First-principles data

With MACE-MPA-0 (machine-learned potential), we obtain for BaSrRu2O6 [Imm2] (-2.4% biaxial strain in the (001) plane, other dimensions held) an energy relative to the unstrained structure of 18.02 meV/atom and a mean biaxial stress (tension positive) of -9.796 GPa.
With GLLB-SC, we obtain for a 2D sheet of Cd2SSe a calculated electronic band gap of 0.7 eV.
With PBE+D3(BJ), we obtain for monoclinic GaAlAsSb [Cm] (remark: doubtful: it includes the strain energy of another functional's geometry) an E_form of -0.2 eV/atom.
Calculations on a 2D sheet of W3S4Se2 (+1.5% uniaxial strain along the shortest lattice vector) with GGA-PBEsol yield an energy relative to the unstrained structure of 2.666 meV/atom and a 2D uniaxial stress σ (positive in tension) of 1.976 N/m.
Calculations on a 2D sheet of Hf3ZrSe7Te (in-plane εxx = εyy = +1.2%) with GGA-PBE yield an EA of 5.0 eV.
With B3LYP, we obtain for Y2TaNbO8 [C2] a calculated electronic band gap of 5.5 eV.
With DFT-LDA, we obtain for tetragonal titanium vanadium oxide TiVO4 [I-4m2] ((110) in-plane biaxial strain of -2%) a near-Fermi-level density of states (DOS, window half-width ≈ 0.2 eV) of 0.527 states/eV per atom, a spin polarization around the Fermi energy of 86.90 % and a maximum local spin moment of 0.820 Bohr magnetons.
Calculations on orthorhombic Ni4GeSi [Pmn21] (uniaxial strain ∥ [010]: -1%) with GGA-PBEsol yield a length of lattice vector a of 3.757 Å, a unit-cell edge length b of 4.946 Å, a lattice constant c of 7.111 Å, a ρ_calc of 8.433 g/cm^3, an avg. NN distance rNN of 2.326 Å and a smallest first-neighbour distance of germanium of 2.332 Å.
Calculations on rhombohedral In2Ga2SbAs3 [R3m] with r2SCAN meta-GGA (remark: doubtful: it includes the strain energy of another functional's geometry) yield an E_form of -0.3 eV/atom.
Calculations on Li2SrTaNbO7 [Cmmm] with GGA-PBEsol yield an atomic volume of 12 Å^3/atom.
With GW (G0W0 from PBE), we obtain for trigonal sodium lithium fluoride Na2LiF3 [P-3m1] ((0001) in-plane biaxial strain of -2%) a calculated minimum direct band gap of 10.99 eV.
Calculations on tetragonal scandium indium nitride Sc4InN5 [I4/m] (biaxially strained by +2% in the (001) plane, cell otherwise fixed) with optB88-vdW yield a calculated minimum direct band gap of 1.565 eV.